Simulation summary

* Al diffusion along the Σ17 (410)[001] symmetric tilt grain boundary in fcc Cu: DFT (PBEsol) (remark: the same calculation in r2SCAN missed its lab check) energy of Al in the substitutional position above its ground-state configuration there 0.00 eV, relative energy of the substitutional Al–vacancy pair on Cu sites, referenced to the most stable Al state there 0.42 eV, energy penalty for Al as an interstitial or interstitialcy relative to its most stable state there 0.30 eV